Formula, Space group, Theory, Remark, Formation energy [eV/atom]
Pb2 S3 Se2 Zn3, R3m, DFT-PBEsol, -, -0.52
As1 Ba2 Sn1 Zn2, P-6m2, DFT-r2SCAN, -, -0.70
Sr2NiO2F2, I4/mmm, WC, -, -2.92
Mg3 Se4 Zn1, I-42m, r²SCAN+rVV10, -, -1.28
Mg3ZnO4, I-42m, DFT-r2SCAN, -, -2.59
Ga3 In2 P4 Sb1, R3m, PET-MAD-S 1.6 (machine-learned potential), -, -0.35
Al2 Cu1 Zr1, P4/mmm, RPA@r²SCAN, -, -0.44
Cd1 Cu2 Ge1 Se3 Te1, Cm, BLYP, doubtful: it includes the strain energy of another functional's geometry, -0.30
Fe1 Ir1 Si8, Cmmm, DFT-HSE06, -, -0.09
O4 Sb1 Sc1, P2/c, SevenNet-l3i5+D3(BJ) (machine-learned potential), -, -2.43
N3 Nb2 Ta1, Amm2, DFT-r2SCAN, -, -1.34
Ru2 Ta1, P-6m2, vdW-DF3-opt2, -, 0.04
Au2 Br1 K3, P4/mmm, DFT-HSE06, doubtful: it includes the strain energy of another functional's geometry, -0.75
Ba2ScHfO6, Fm-3m, DFT-r2SCAN, -, -3.35
Ti2Mo2CN, Imm2, MACE-MPA-0 (machine-learned potential), -, -0.64
Al1 C1 Mo1 Ta1, P6_3mc, DFT-r2SCAN, -, -0.40